- Mo(C6H6)2 adsorbed on Mo(110) precovered with 9.1 CO per nm², 1.75 nm² cell: rev-vdW-DF2 (remark: the program warned about an electronic state) shortest bond from adsorbate C to surface Mo 2.37 Å, longest Mo-C bond length within the adsorbate 2.31 Å, longest C-C bond length within the adsorbate 1.49 Å